Simulation summary

DFT-PBEsol predicts that PdAuSn8 (C222, no. 21) (+1.6% uniaxial deformation along [010]) has a volume of 24.3 Å³/atom.